Within optB86b-vdW on r²SCAN geometries, Pd diffusion by exchange with a vacancy in ruthenium aluminide (RuAl) (Pm-3m) (starting from Pd on Al's site and a vacancy of Al, whose lowest pair has Pd moved to Ru's site) (remark: the same calculation in r2SCAN missed its lab check; a structure wasn't relaxed in its final electronic state; a lower, disordered structure isn't counted; an upper bound; the vacancy wasn't relaxed in its final electronic state) is found to have an activation energy of diffusion at a fixed vacancy concentration of 2.76 eV. Co migration by the vacancy mechanism in ZrC (Fm-3m) (on Zr's site, paired with a vacancy of Zr) was studied in DFT-r2SCAN (remark: this method missed its lab check; a lower path may be missing), where its activation energy of diffusion at a fixed vacancy concentration equals 1.98 eV. Within PBEsol on r²SCAN geometries, Zn diffusion by exchange with a vacancy in titanium monosilicide (TiSi) (Pnma) (on Si's site, paired with a vacancy of Si, axes b < c < a) (remark: the same calculation in r2SCAN missed its lab check) is found to have an activation energy of diffusion at a fixed vacancy concentration of 2.96 eV. Within DFT-r2SCAN, Nb diffusion by exchange with a vacancy in dimolybdenum carbide (Mo$_2$C) (Pbcn) (on Mo's site, paired with a vacancy of Mo, axes a < c < b) (remark: this method missed its lab check) is found to have an activation energy of diffusion at a fixed vacancy concentration of 2.53 eV. Within PBEsol on r²SCAN geometries, Sb migration by the vacancy mechanism in Mo3Al (Pm-3n) (starting from Sb on Mo's site and a vacancy of Mo, whose lowest pair has Sb moved to Al's site) (remark: the same calculation in r2SCAN missed its lab check; an upper bound) is found to have an activation energy of diffusion at a fixed vacancy concentration of 2.04 eV.